According to r²SCAN on HSE06 geometries, the Hᵢ–La_Hf center in o-hafnium dioxide (Pca2₁, no. 29) (charge -1, spin 1/2, about C1 symmetry, nucleus: Hf with 7 O at 2.00 to 2.29 Å and 1 H at 2.21 Å, 2.21 Å from the atom with the most spin) (remark: this charge is never the stable one; the electron may be partly the host's own; the isotropic part lacks core polarization) has a Hf-177 isotropic HFCC of 5.75 MHz and a ¹⁷⁷Hf dipolar HFC A_dip (A∥ = A_iso + 2A_dip) of 6.24 MHz.
At the HSE06 level, the Hf_Si–Hf_Si center in low quartz (silicon dioxide) (charge +1, spin 1/2, about C1 symmetry, nucleus: Hf with 6 O at 1.90 to 2.84 Å, part of the defect, 2.14 Å from the atom with the most spin) (remark: the isotropic part lacks core polarization) shows a Hf-177 isotropic HFCC of -29.5 MHz and a ¹⁷⁷Hf dipolar HFC A_dip (A∥ = A_iso + 2A_dip) of -0.36 MHz.
At the r²SCAN on HSE06 geometries level, the Mn_Hf defect in hafnon (hafnium orthosilicate) (charge +2, spin 5/2, about Cs symmetry, nucleus: Hf with 8 O at 2.07 to 2.34 Å, 3.37 Å from the atom with the most spin) (remark: hardly checked against measurements for such a metal; the isotropic part lacks core polarization) shows a Hf-177 isotropic HFCC of 1.93 MHz and a ¹⁷⁷Hf dipolar HFC A_dip (A∥ = A_iso + 2A_dip) of 0.22 MHz.
At the r²SCAN on HSE06 geometries level, the F_O–C_O center in hafnium zirconate (HfZrO₄) (Pc, no. 7) (polar orthorhombic phase, Hf and Zr in alternate (001) planes, charge -2, spin 1/2, on the O site with 1 Hf and 2 Zr at a mean 2.11 Å and the O site with 2 Hf and 2 Zr at a mean 2.19 Å, about C1 symmetry, nucleus: Hf with 7 O at 2.03 to 2.26 Å, 3.38 Å from the atom with the most spin) (remark: hardly checked against measurements for such a metal; the isotropic part lacks core polarization) shows a Hf-177 isotropic HFCC of 26.7 MHz and a ¹⁷⁷Hf dipolar HFC A_dip (A∥ = A_iso + 2A_dip) of -0.83 MHz.
According to r²SCAN on HSE06 geometries, the Zn_Al–Hf_Al center in wurtzite aluminium nitride (P6₃mc, no. 186) (charge -1, spin 1/2, about Cs symmetry, nucleus: Hf with 5 N at 2.04 to 2.90 Å, part of the defect and with the most spin) (remark: hardly checked against measurements for such a metal; the orbital term is left out, and may be large; the isotropic part lacks core polarization) has a Hf-177 isotropic HFCC of 98.1 MHz and a ¹⁷⁷Hf dipolar HFC A_dip (A∥ = A_iso + 2A_dip) of 22.8 MHz.
According to DD-PBE0 on HSE06 geometries, the Mg_Ga–Hf_Ga center in β-gallia (charge +1, spin 1/2, on the Ga site with 6 O at a mean 2.00 Å and the Ga site with 6 O at a mean 2.00 Å, about C1 symmetry, nucleus: Hf with 6 O at 1.97 to 2.18 Å, part of the defect, 4.8 Å from the atom with the most spin) (remark: the isotropic part lacks core polarization) has a Hf-177 isotropic HFCC of -0.07 MHz and a ¹⁷⁷Hf dipolar HFC A_dip (A∥ = A_iso + 2A_dip) of 0.02 MHz.